DFT results

r²SCAN run on indium phosphide (F4̄3m), In on P's site at the In core of the 30° Shockley partial, Burgers vector 1/6⟨112⟩, line along ⟨110⟩, glide plane (111), core structure: glide set, with its core atoms paired along the line, one defect per 16.7 Å of line finished: dNN(In), bulk, q = 0 = 2.74 Å, Lowdin charge of In, bulk defect in charge state 0 = -0.16 e, Hirshfeld moment on the In atom in the bulk crystal (q = 0) = 0.51 μB, relaxation volume in the bulk, charge state 0 = 18.3 Å³
r²SCAN run on In atom inserted into amorphous CaMgSi₂O₆, q = 0, ensemble mean over amorphous models, lowest-energy site in each (remark: this method missed its lab check; a learned potential made the glass) finished: first-neighbour distance of the In atom = 2.28 Å